r²SCAN predicts that AlGa$_2$PSb$_2$ in I$\bar{4}$m2 has a calculated density of 4.696 g/cm^3, a mean NN distance of 2.538 Å, a lattice parameter along the a axis of 4.182 Å, a cell parameter along the c axis of 17.83 Å and an average nearest-neighbor distance at the 4-coordinate Sb site of 2.627 Å. GGA-PBEsol gives Cs$_5$CuO$_2$Te in P4/mmm a softest optical mode frequency at q = 0 (negative if unstable) of 32.49 cm-1.